Calculated properties

compound  symmetry  method  remark  formation energy [eV per atom]
As2 Ba2 Cd2 O1  I4/mmm  MS-PBEl  doubtful: it includes the strain energy of another functional's geometry  -0.95
intermetallic CdSnBi2  P4/mmm  rVV10  -  0.09
intermetallic V2Os  P-3m1  RPA@r²SCAN  doubtful: it includes the strain energy of another functional's geometry  -0.29
intermetallic IrCo2Cu2Al5  C2/m  LDA  doubtful: it includes the strain energy of another functional's geometry  -0.45
B4 In2 P3 Sb3  P3m1  PET-OMAD-S (machine-learned potential)  -  0.14
intermetallic Ta5V3  P4/mmm  PET-OMAD-S (machine-learned potential)  -  0.01
Sn3Ge3C2  R3m  r2SCAN  -  0.46
Al3 As4 Ga5 N4  R3m  PBEsol  -  -0.25